Calculated properties

We ran HSE06@PBE on tetragonal GeY2S4 [No. 119] (+0.75% uniaxial strain along [001]) and found that its calculated smallest direct gap is 1.977 eV.